Calculations on barytocalcite BaC2CaO6 with evGW0 yield a computed band gap Eg of 8.51 eV.